First-principles data

## Ca2In5Bi5 [C2/m]
r²SCAN+rVV10 results
volume-normalized absorption cross section of a small nanosphere in water (400–700 nm): 12 μm²/μm³
volume-normalized absorption cross section of a small nanosphere in water (700–1350 nm): 3.4 μm²/μm³